Formula & Symmetry & Case & Functional & Result \\
\hline
manganese nitride Mn3N & P6_322 & (11-22) surface & r2SCAN+rVV10 & E_surf 1.88 J m-2 \\
rhombohedral Sb2Te3 & - & - & G0W0@HSE06 with spin-orbit coupling & E_inv (G0W0, negative for inverted bands) 0.14 eV; G0W0 class margin 0.14 eV \\